1. Na₂YInO₄ [R3̄m]: r2SCAN+rVV10 calculated density 5.04 g/cc, decomposition energy ΔE_d (compound minus competing phases) 20 meV/atom, cohesive energy 5.08 eV per atom
2. LiPd2CuH [P3m1]: r²SCAN total magnetic moment per atom 0.0 μB/atom